formula; space group; functional; colour parameter L*; CIE 1976 a* coordinate; CIE b*; CIELAB chroma C*
Ni9WSi2; P4/mmm, #123; r2SCAN; 83; 2; 3; 4